First-principles data

[PET-OMat-S (machine-learned potential)] ordered Ta0.5Nb0.5C [No. 166], W(Ta) center, 1 in 8: ΔE_sub = 1.76 eV
[PBE0@PBE] zinc-blende GaP [F-43m], (110) surface, 7.7 Å film: calculated minimum direct band gap = 3.182 eV [measured: bulk GaP (F-43m): smallest direct gap 2.9 eV (0 K)]
[PBE] rock-salt LuBi [Fm-3m]: formation enthalpy = -0.74 eV per atom
[PBEsol] Cd3SSe2 [P-3m1]: lattice parameter a = 3.928 Å, lattice constant c = 9.646 Å, density = 6.793 g/cm3, ⟨dNN⟩ = 2.768 Å, smallest interatomic separation = 2.732 Å